DFT results

| Crystal | Space group | System | Functional | Remark | Result |
|---|---|---|---|---|---|
| Mg1 Se2 Zn1 | P-4m2, #115 | manganese interstitial, an ordered alloy | HSE | a lower state may be missing; this method missed its lab check on levels | E_ZPL (hole capture, initial charge +1) 2.15 eV; reorganization energy for hole capture by the q = +1 defect 0.99 eV; avg. phonon energy (h⁺ capture at q = +1) 21 meV; lower bound to the Huang-Rhys S factor for hole capture at a centre in charge state +1 47.6; classical hole capture barrier (q = +1) 0.34 eV; PL peak position for radiative hole capture by the +1 charge state 1.16 eV |
| monoclinic ZrO2 | P21/c | Cl on O's site next to interstitial F, charge -1, spin 1/2, on the O site with 3 Zr at a mean 2.09 Å, about C1 symmetry, nucleus: O with 4 Zr at 2.13 to 2.23 Å, 2.17 Å from the atom with the most spin | HSE | - | principal component of A(¹⁷O) with the smallest absolute value 3.12 MHz; ¹⁷O A-tensor eigenvalue of intermediate magnitude 4.71 MHz; largest-magnitude principal value of the ¹⁷O hyperfine tensor -5.07 MHz; core-polarization contribution to the ¹⁷O isotropic hyperfine coupling constant 0.69 MHz |
| Al3 In1 P4 | P-43m, #215 | substitutional platinum on the aluminum site, an ordered alloy | DD-RSH-CAM | - | maximum stable charge state 1 e; lowest stable charge state -2 e |
| wurtzite gallium mononitride | - | cadmium–fluorine complex (Cd_{Ga}–F_{i}), charge -1, spin 1/2, about C1 symmetry, nucleus: Ga with 4 N at 1.93 to 1.95 Å, 4.54 Å from the atom with the most spin | PBEsol on HSE06 geometries | the isotropic part lacks core polarization | isotropic hf interaction constant a of ⁶⁹Ga 10.6 MHz; Ga-69 dipolar hyperfine constant A_dip (A∥ = A_iso + 2A_dip) 5.34 MHz |
| zinc-blende GaAs | F-43m | Zr on Ga's site, charge 0, spin 1/2, about D2 symmetry, nucleus: Zr with 4 As at 2.61 Å, part of the defect and with the most spin | r2SCAN on HSE06 geometries | hardly checked against measurements for such a metal; another electronic state than HSE06's; the orbital term is left out, and may be large; the isotropic part lacks core polarization; in a test radical the isotropic part was over 25% off the all-electron value | Zr-91 spin-dipolar hyperfine constant A_dip (A∥ = A_iso + 2A_dip) -2.77 MHz |
| h-boron nitride | - | oxygen–oxygen complex (O_{N}–O_{N}), at the measured lattice, charge -1, spin 1/2, about C1 symmetry, nucleus: B with 1 O at 1.41 Å, 1 N at 1.58 Å and 1 B at 1.63 Å, with the most spin | HSE | the sign means little, as η is near 1 | ¹¹B nuclear quadrupole coupling eQV_zz/h 2.28 MHz; quadrupolar asymmetry parameter ηQ 0.93 |
| gas-phase dissociative ionization e⁻ + Hdmamp → CH3C(CH2)(CH3)OH + NMe2⁺ (rearranged) + 2 e⁻ | - | parent molecule: 1-dimethylamino-2-methyl-2-propanol | B2GP-PLYP-D3(BJ)//ωB97X-D3(BJ) | this method's mean absolute error is over its lab check's limit | thermochemical onset at 0 K 9.02 eV |
| HF-adsorbed rutile GeO2(110) (surface density 5.6 HF nm⁻², no preadsorbed species) | - | removal of one surface atom as H2O(g), 1.07 nm² cell | rev-vdW-DF2//r2SCAN+rVV10 | not checked against measurements; an upper bound; sensitive to the slab's thickness | energy cost of removal at the easiest site found, with any ligands abstracted from the surface 3.30 eV |
| H-terminated 4H-SiC(000-1) (one H per top C atom) after adsorption of 1.0 O per nm² | - | reaction H2O(g) → O(surface) + H2(g), 0.98 nm² cell | r2SCAN+rVV10 | this method missed its lab check on metals; a rebuilt layer, which a real surface needn't reach; on the hexagonally stacked one of this polytype's two terraces | mean energy of reaction for building up this coverage from zero 0.68 eV |
| activated complex in the gas-phase protolytic reaction between NbF3I2 and HI that yields NbF2I3 and HF | - | singlet path | ωB97X-D3(BJ) | - | d(Nb–F) of the breaking bond 2.06 Å; Mayer bond order of the breaking Nb–F bond 0.54; d(H–I) of the breaking bond 1.79 Å; Mayer bond order of the breaking H–I bond 0.62; d(Nb–I) of the forming bond 2.96 Å; Mayer bond order of the incipient Nb···I bond 0.60 |
| (100) silicon substrate, originally bare with buckled dimers in a p(2×2) pattern, that has taken up 5.1 × 10¹⁴ HBr/cm² | - | recoil ejection of H from the surface, kick along the outward normal to the H atom, which has 1 H-Si bond to the surface and lies 1.07 Å below the highest atom, 1.18 nm² cell at 0 K | r2SCAN molecular dynamics | this method missed its lab check on differences between elements' cohesive energies | energy threshold for recoil-induced ejection (E_thr) 3.83 eV; recoil threshold energy normalised by the frozen-atom removal energy 1.07 |
| osmium | P63/mmc, #194 | lanthanum diffusion via vacancies, on Os's site, paired with a vacancy of Os | RPBE on r2SCAN geometries | not checked against measurements; may not be converged with the cell's size | solute–vacancy binding energy (positive = attractive) 2.50 eV |
| m-hafnium(IV) oxide | - | lutetium–niobium complex (Lu_{Hf}–Nb_{Hf}), in its lowest form at each charge | HSE | the supercell may bias an open shell's anisotropy; not checked against measurements | defect level E(+1/0) − Ev, hydrostatic strain with ΔV/V₀ = -1.5% 0.295 eV; defect level E(+1/0) − Ev, hydrostatic strain with ΔV/V₀ = +1.5% 0.308 eV; ε(+1/0) − E_VBM at -2% biaxial (001) strain 0.315 eV; ε(+1/0) − E_VBM at +2% biaxial (001) strain 0.330 eV; ε(+1/0) − E_VBM under [100] uniaxial stress at -1% strain 0.302 eV; ε(+1/0) − E_VBM under [100] uniaxial stress at +1% strain 0.290 eV |
| Mo_i in amorphous Al2SiO5 | - | charge +2, mean over cells | r²SCAN | a learned potential made the glass | Bader charge of Mo at the start of migration 1.45 e; initial-state total magnetic moment for migration 4 μ_B; first-neighbor distance of Mo at the starting point of the migration path 2.12 Å; strain energy of the glass in the initial state of migration 2.16 eV |
| Cu substituting for one Ru atom at a depth of 0.3 Å in Ru(10-11) | - | - | rev-vdW-DF2 | this method missed its lab check on pure metals | formation energy of substitutional Cu on the Ru site (referenced to the elemental solids) -0.02 eV; ΔE_seg (this site minus the equivalent site at 4.4 Å depth) -0.90 eV |
| W(110) (clean) | - | band of the C-O stretch of CO bonded to Mo (the highest in wavenumber of 3 such; one mode per cell) at the reacting site after the step Mo(CO)6 → Mo(CO)5* + CO*, 1.1 nm² cell | GGA-PBEsol | such values missed their lab check in r2SCAN+rVV10; the product may have lower forms | harmonic normal-mode frequency 2059 1/cm |